We ran r²SCAN+rVV10 on an isolated slab with 8 metal-atom layers built from bulk P21/c ZrO<sub>2</sub> in the (-101) orientation (HCl coverage of 1 per 35 Å² on each side) (remark: not checked against measurements) and found that its interlayer separation Δz between cation planes 1 and 2 (plane 1 at the surface, two-face average) is 1.878 Å, its interlayer separation Δz between cation planes 2 and 3 (plane 1 at the surface, two-face average) is 2.051 Å, its interlayer separation Δz between cation planes 3 and 4 (plane 1 at the surface, two-face average) is 1.991 Å and its interlayer separation Δz between cation planes 4 and 5 (plane 1 at the surface, two-face average) is 1.984 Å.

We ran r²SCAN+rVV10 on a free-standing (001) film of 5 cation layers cut from polar orthorhombic (Pca21) HfO2 (polar axis c, bare, faces named by its polarization as cut) (remark: not checked against measurements; the film left that phase as it relaxed, and what it became depends on the search) and found that its cation interlayer distance d_1,2, counted from the positive polar face is 2.650 Å, its cation interlayer distance d_2,3, counted from the positive polar face is 2.649 Å, its cation interlayer distance d_3,4, counted from the positive polar face is 2.626 Å and its cation interlayer distance d_4,5, counted from the positive polar face is 2.732 Å.

When a free-standing (210) film of 3 cation layers cut from antipolar orthorhombic (Pbca) Hf0.5Zr0.5O2 (indexed on a 10.0 × 5.2 × 5.1 Å cell, Hf and Zr in alternate planes, bare) is calculated with r²SCAN+rVV10 (remark: not checked against measurements; it may have no barrier to the lower form; only metastable), the interlayer separation Δz between cation planes 1 and 2 (plane 1 at the surface, two-face average) is 1.701 Å.